| compound | functional | remark | binding energy to the surface (negative if bound) [eV] | formation energy referenced to solid Al and gas-phase HBr and H₂ [eV] |
|---|---|---|---|---|
| AlH2Br adsorbed on Al-terminated D023-ZrAl3(110) | r2SCAN+rVV10//rev-vdW-DF2 | the same calculation in rev-vdW-DF2 missed its lab check | -2.45 | -2.55 |